Simulation summary

With AM05, we obtain for a Cd_Na center (7-fold site) in orthorhombic Na2PdS2 (Cmc21, No. 36) (on 1 of 12 sublattice sites) (remark: doubtful: it includes the strain energy of another functional's geometry) a substitution energy E_sub of 1.62 eV.